r2SCAN+rVV10 predicts that Ir substituting for Ge in GeS2 (space group I-42d) (1 in 10) has a net spin magnetic moment per cell of 1 μ_B and a largest atomic spin magnetic moment of 0.403 μ_B.
r2SCAN+rVV10 gives Sn_Fe in cubic Ba2FeO6Ta (space group Fm-3m) (1 in 4) (remark: not the ground state) a net spin magnetic moment per cell of 14 μ_B and a largest atomic spin magnetic moment of 3.957 μ_B.